DFT results

Within B2GP-PLYP-D3(BJ)//ωB97X-D3(BJ), the gas-phase ion-pair formation e⁻ + TaF5(OH2) → TaF5⁻ + H2O⁺ + e⁻ (remark: not checked against measurements) is found to have a thermochemical threshold at 0 K of 12.29 eV.

The reaction Si-H* + aniline → Si-NHPh* + H2 on 4H-SiC(0001):H (one Si–H bond per topmost Si) (0.98 nm² slab cell, gas phase at 10 Pa) was studied in transition-state theory on r2SCAN+rVV10 (remark: not checked against measurements; on the hexagonally stacked one of this polytype's two terraces), where its log10 of the prefactor of desorption of the gaseous product in s⁻¹ at 250 °C equals 11.8 and its log10 k_des (k_des in s⁻¹) for the gaseous product at 250 °C equals 12.3.

An In atom (neighbours O at 2.01, 2.10, 2.11 and 2.20 Å; H at 1.99 Å; nearest metal In at 3.06 Å; 1.99 Å from the defect) at an O vacancy holding two H (charge +2; as one H on metal and a hydroxyl; the missing O was bonded to 4 In; nearest metals In at 2.1 Å, In at 2.2 Å, In at 2.3 Å, In at 2.3 Å and In at 3.4 Å) in amorphous In-Ga-Zn-O (In:Ga:Zn = 10:1:1) was studied in r2SCAN ΔSCF (remark: not checked against measurements; a learned potential made the glass; without the cell's charged background, about 0.2 eV higher per unit of positive charge), where its In 3d chemical shift in binding energy, referenced to the average of all In sites in the defect-free film equals 0.25 eV.

An O atom (bonded to 1 In and 2 Ga; 3.51 Å from the defect) at an O vacancy holding one H (charge +1; as H on metal; the missing O was bonded to 3 In; nearest metals In at 1.9 Å, In at 2.1 Å, In at 2.1 Å, Zn at 3.2 Å and Zn at 3.4 Å) in InGaZnO4 in a low-density amorphous state at 4.75 g/cm³ was studied in LAK on r2SCAN geometries (remark: such values missed their lab check; a learned potential made the glass), where its NQCC C_Q for ¹⁷O equals 4.80 MHz.

The reaction Si-C + NH3 → Si-NH2 + H-C of one molecule with one Si-C bond in hydrogen-free a-SiOC containing 9 at.% carbon (Si42C10O64 cell) (for a single site chosen for its low-energy transition state, bond length 2.05 Å, the Si under attack bound to 2 O and 2 C and the departing C to 4 Si, Si–C–Si angles to the bond 100°, 101° and 113°) was studied in rev-vdW-DF2 on r2SCAN+rVV10 geometries (remark: barely checked against measurements; the glass is a bond-switching model; probably about 0.2 eV too low, to judge by coupled cluster on molecules), where its transition state energy ETS (referenced to the free gas and pristine glass) equals 0.38 eV and its activation energy Ea from the lowest-energy pre-reaction state at the bond equals 1.07 eV.

the dissociative attachment process e + VH3 → H⁻ + VH2 in the gas phase was studied in PBE0-D3(BJ)//ωB97X-D3(BJ) (remark: not checked against measurements), where its thermochemical threshold at 0 K equals 1.54 eV.

Within ωB97M(2)//PBE0-D3(BJ), the gas-phase reaction Ru(thd)3 → Ru(thd)2 + thd (thd: 2,2,6,6-tetramethyl-3,5-heptanedionato) (remark: not checked against measurements) is found to have a bond dissociation enthalpy (BDE) at 298 K of 373.7 kJ mol⁻¹.

A Ga atom (bonded to 4 O; 3.45 Å from the defect) at an O vacancy holding one H (charge -1; as H on metal; the missing O was bonded to 2 In and 1 Zn; nearest metals In at 1.7 Å, In at 2.1 Å, Zn at 2.1 Å, In at 3.4 Å and In at 3.5 Å) in amorphous In-Ga-Zn-O (In:Ga:Zn = 4:2:3) was studied in r²SCAN (remark: such values missed their lab check; a learned potential made the glass; metals trap two of the electrons, and in HSE06 such forms are almost never as stable as charge +1), where its ⁷¹Ga QCC (C_Q) equals -9.6 MHz and its electric field gradient asymmetry parameter equals 0.44.